- Pu2TaRh9 intermetallic (space group P-3m1, No. 164): MS-PBEl (remark: doubtful: it includes the strain energy of another functional's geometry) ΔHf -0.35 eV per atom
- barium tantalum ruthenium arsenide (BaTaRuAs2) (space group I-4m2, No. 119): r²SCAN density of states within about 0.4 eV of the Fermi energy 0.476 states/eV per atom